Compound; System; Theory; Mean Born effective charge on Y atoms [e]; Mean Born effective charge on Zr atoms [e]; Mean Born effective charge on O atoms [e]; Mean Born effective charge on H atoms [e]
polar orthorhombic (Pca21) ZrO2 with Y on 6.25% of the cation sites and H on 3.12% of the anion sites; stress-free, one quasi-random Zr30Y2O62H2 cell; r2SCAN+rVV10; 3.92; 5.34; -2.68; -0.96